Calculated properties

r2SCAN run on GeSb2Se4 (R-3m) (remark: without LO-TO splitting) finished: highest Γ-point phonon frequency = 208 cm-1
PBEsol run on NbO2F (P-6m2) (remark: without LO-TO splitting) finished: highest Γ-point phonon frequency = 873 cm-1
r2SCAN run on actinium bismuth niobium oxide (AcBiNb₂O₈) (#5) (remark: without LO-TO splitting) finished: highest Γ-point phonon frequency = 766 cm-1
r2SCAN+rVV10 run on cotunnite-type SnCl2 (Pnma) (remark: without LO-TO splitting) finished: highest Γ-point phonon frequency = 254 cm-1
r2SCAN+rVV10 run on Rb2MgGeCl6 (R-3) (remark: without LO-TO splitting) finished: highest Γ-point phonon frequency = 287 cm-1
r2SCAN run on SSb₂Se₂ (#166) (remark: without LO-TO splitting) finished: highest Γ-point phonon frequency = 226 cm-1
r2SCAN run on CdGeMgSe₄ (#62) (remark: without LO-TO splitting) finished: highest Γ-point phonon frequency = 302 cm-1
HSE06 run on F₄H₁₀Mg₇ (#12) (remark: without LO-TO splitting) finished: highest Γ-point phonon frequency = 1251 cm-1
r2SCAN+rVV10 run on Na2PdS2 (Immm) (remark: without LO-TO splitting) finished: highest Γ-point phonon frequency = 333 cm-1
r2SCAN run on AgC₄N₃ (silver(I) tricyanomethanide) (#167) (remark: without LO-TO splitting) finished: highest Γ-point phonon frequency = 2248 cm-1
r2SCAN run on GeNaO₄Y (#62) (remark: without LO-TO splitting) finished: highest Γ-point phonon frequency = 839 cm-1
r2SCAN+rVV10 run on radium zirconium selenide (Ra₂ZrSe₄) (#55) (remark: without LO-TO splitting) finished: highest Γ-point phonon frequency = 250 cm-1
r2SCAN+rVV10 run on AgAsS₂ (#36) (remark: without LO-TO splitting) finished: highest Γ-point phonon frequency = 369 cm-1
r2SCAN run on TlC₄N₃ (thallium(I) tricyanomethanide) (#2) (remark: without LO-TO splitting) finished: highest Γ-point phonon frequency = 2286 cm-1
r2SCAN+rVV10 run on RbNaCuI3 (Cmcm) (remark: without LO-TO splitting) finished: highest Γ-point phonon frequency = 182 cm-1
r2SCAN+rVV10 run on CdGaS₄Sb (#82) (remark: without LO-TO splitting) finished: highest Γ-point phonon frequency = 353 cm-1
r2SCAN+rVV10 run on NaBP2O7 (Aem2) (remark: without LO-TO splitting) finished: highest Γ-point phonon frequency = 1312 cm-1
r2SCAN run on CaHNbO₄ (#4) (remark: without LO-TO splitting) finished: highest Γ-point phonon frequency = 3144 cm-1
r2SCAN+rVV10 run on PbGeS3 (Cc) (remark: without LO-TO splitting) finished: highest Γ-point phonon frequency = 434 cm-1
r2SCAN run on GeB2O5 (Pna21) (remark: without LO-TO splitting) finished: highest Γ-point phonon frequency = 1434 cm-1
r2SCAN run on LiDySiO4 (Pnma) (remark: without LO-TO splitting) finished: highest Γ-point phonon frequency = 1041 cm-1
r2SCAN+rVV10 run on calcium tin telluride (CaSnTe₂) (#166) (remark: without LO-TO splitting) finished: highest Γ-point phonon frequency = 186 cm-1
r2SCAN run on scandium tantalum oxide (ScTa₃O₆) (#182) (remark: without LO-TO splitting) finished: highest Γ-point phonon frequency = 682 cm-1
r2SCAN run on thallium strontium oxide (Tl₂SrO₂) (#164) (remark: without LO-TO splitting) finished: highest Γ-point phonon frequency = 426 cm-1